First-principles data

At the GFN1-xTB (tight binding) level, InGa6As6Sb (space group R3m) shows an average volume per atom of 24.9 Å³ per atom.

According to PET-OMAD-S (machine-learned potential), BaRu₂SiP (space group I4mm) (remark: without LO-TO splitting) has a highest optical phonon frequency at Γ of 394 cm-1.